Simulation summary

| Formula | Method | Remark | ε(0) |
|---|---|---|---|
| amorphous Sn–In–O (18.8 at.% Sn, 17.4 at.% In and 63.8 at.% O) | DFT-r2SCAN | a learned potential made the glass | 14.7 |
| amorphous GeSiTe (atomic ratio Ge:Si:Te = 26:23:51) | DFT-r2SCAN | a learned potential made the glass | 18.0 |
| amorphous GeAsS (atomic ratio Ge:As:S = 31:31:38) | DFT-r2SCAN | a learned potential made the glass | 12.2 |
| amorphous Nb–Ge–Ga–O (22.9 at.% Nb, 3.9 at.% Ge, 3.3 at.% Ga and 69.9 at.% O) | DFT-r2SCAN | a learned potential made the glass | 16.9 |
| amorphous Sn–In–Si–Al–O (14.8 at.% Sn, 9.5 at.% In, 8.8 at.% Si, 2.1 at.% Al and 64.7 at.% O) | DFT-r2SCAN | a learned potential made the glass | 11.5 |
| amorphous InGaTe (atomic ratio In:Ga:Te = 18:8:74) | DFT-r2SCAN | a learned potential made the glass | 25.1 |
| amorphous Al–Ti–Te–O (12 at.% Al, 4.6 at.% Ti, 18.7 at.% Te and 64.7 at.% O) | DFT-r2SCAN | a learned potential made the glass | 14.6 |
| amorphous Y–Ti–Hf–Si–O (13.1 at.% Y, 11 at.% Ti, 6.7 at.% Hf, 4.6 at.% Si and 64.5 at.% O) | DFT-r2SCAN | a learned potential made the glass | 18.0 |
| amorphous Al–Si–Ba–O (20.9 at.% Al, 10.7 at.% Si, 7.9 at.% Ba and 60.6 at.% O) | DFT-r2SCAN | a learned potential made the glass | 8.24 |
| amorphous In–Mg–Ga–Sn–O (23 at.% In, 8.6 at.% Mg, 6.6 at.% Ga, 2.9 at.% Sn and 58.8 at.% O) | DFT-r2SCAN | a learned potential made the glass | 14.6 |
| amorphous Al–Si–Mg–B–O–N (15.7 at.% Al, 11.7 at.% Si, 10.3 at.% Mg, 7.2 at.% B, 29.2 at.% O and 25.9 at.% N) | DFT-r2SCAN | a learned potential made the glass | 8.14 |
| amorphous Si58Al42 oxynitride with 34% N | DFT-r2SCAN | a learned potential made the glass | 7.53 |
| amorphous Sn–Zn–Ga–O (15.1 at.% Sn, 14.3 at.% Zn, 10.4 at.% Ga and 60.2 at.% O) | DFT-r2SCAN | a learned potential made the glass | 13.7 |
| amorphous Hf–La–Zr–Si–O (18.4 at.% Hf, 8.7 at.% La, 4.2 at.% Zr, 3.5 at.% Si and 65.2 at.% O) | DFT-r2SCAN | a learned potential made the glass | 20.0 |
| amorphous Ge25Sb7Se68 | DFT-r2SCAN | a learned potential made the glass | 10.0 |
| amorphous Al–Zr–O (34.8 at.% Al, 4.3 at.% Zr and 60.9 at.% O) | DFT-r2SCAN | a learned potential made the glass | 9.84 |
| amorphous In–Ga–O (23.2 at.% In, 16.8 at.% Ga and 60 at.% O) | DFT-r2SCAN | a learned potential made the glass | 14.2 |
| amorphous Zn–Ge–Al–O (24.3 at.% Zn, 11.1 at.% Ge, 7.2 at.% Al and 57.4 at.% O) | DFT-r2SCAN | a learned potential made the glass | 10.5 |
| amorphous La60Hf23Sc17 oxide | DFT-r2SCAN | a learned potential made the glass | 24.4 |
| amorphous Si–B–O–N (27.7 at.% Si, 11.9 at.% B, 34.4 at.% O and 26 at.% N) | DFT-r2SCAN | a learned potential made the glass | 5.38 |
| amorphous Al–Ca–Si–O (21.6 at.% Al, 9.2 at.% Ca, 9.2 at.% Si and 60 at.% O) | DFT-r2SCAN | a learned potential made the glass | 7.89 |
| amorphous Ga–In–Sn–O (13.9 at.% Ga, 12.1 at.% In, 11.7 at.% Sn and 62.3 at.% O) | DFT-r2SCAN | a learned potential made the glass | 13.7 |
| amorphous Ti76Ge15Ta9 oxide | DFT-r2SCAN | a learned potential made the glass | 25.4 |
| amorphous La–Al–O–N (25.5 at.% La, 16.3 at.% Al, 49.5 at.% O and 8.7 at.% N) | DFT-r2SCAN | a learned potential made the glass | 21.9 |